DFT results

1. Ba₂F₂O₂ (C2/m, #12): DFT-r2SCAN average volume per atom 18 Å³ per atom
2. Pd4Ge (P-421c): DFT-r2SCAN bulk modulus 162 GPa
3. O₂V (C2, #5): r²SCAN+U modulus of rigidity (G) 62 GPa, Young modulus 165 GPa
4. K₃O₄V (P2₁3, #198), (110)-oriented surface: DFT-r2SCAN surface energy γ 0.3 J m⁻²
5. Mo₂O₁₂Y₅ (C2, #5): r²SCAN+U ΔH_f -3.4 eV atom⁻¹
6. Co₃Ga₂Gd (P6/mmm, #191): DFT-r2SCAN ΔH_f -0.3 eV atom⁻¹
7. In₃LaS₆ (P2₁/m, #11): r²SCAN+rVV10 aa component of the lattice thermal conductivity tensor at room temperature (BTE with r2SCAN force constants) 1.37 W/m·K, lattice contribution to the thermal conductivity along b at room temperature (Boltzmann transport, r2SCAN meta-GGA) 2.10 W/m·K, κ_L along c at room temperature (r2SCAN-BTE) 1.07 W/m·K, mean free path above which phonons carry half of the heat at room temperature (Boltzmann transport, r²SCAN) 21.8 nm, average LTC at room temperature excluding isotope scattering, from r2SCAN Boltzmann transport calculations 1.55 W/m·K, Γ_4ph/Γ_total of heat-carrying phonons at room temperature (r2SCAN, BTE) 8.8 %
8. AlLu₃ (P6₃/mmc, #194), (10-10)-oriented surface: DFT-r2SCAN surface energy γ 1.2 J m⁻²
9. Co₃La₄O₉ (Pnma, #62): r²SCAN+U with the gap of HSE06, with independent particles imaginary part of the film's refractive index at 365 nm 0.00, index of refraction of the film at 365 nm 2.33
10. CdRbTbTe₃ (Cmcm, #63): r²SCAN+rVV10 ΔH_f -1.3 eV atom⁻¹
11. Cd2ZnSe3 (Imm2): at 0 K, r²SCAN+rVV10 largest clamped electro-optic coefficient 4.01 pm/V, clamped (n³r)_max 67.0 pm/V, maximum clamped EO figure of merit n³r/ε_r (ε_r in the field direction) 6.85 pm/V
12. G-phase Al₁₆Co₇Ti₆: DFT-r2SCAN ΔH_f -0.5 eV atom⁻¹